## monoclinic Pb$_3$Cd$_2$Se$_5$ (C2/m, monoclinic)
DFT (PBEsol) results
volume: 25.9 Å³/atom